formula; case; functional; remark; thermodynamically stable charge state for EF at the Al₀.₂₅Ga₀.₇₅N valence band maximum [e]; q (EF at Al₀.₂₅Ga₀.₇₅N CBM) [e]
Ga dangling bond with three N back-bonds and added NH₂ near the Si₃N₄ interface on the polar faces of Al₀.₂₅Ga₀.₇₅N; 0.6 Å inside Al₀.₂₅Ga₀.₇₅N from interface 1, where its (0001) metal face meets Si₃N₄; HSE06; "one site in one model; shallow levels aren't counted; a lower structure may be missing; the passivant also bonds to other atoms; the carrier is trapped on other atoms nearby; its depth differs with its charge"; 2; 0.00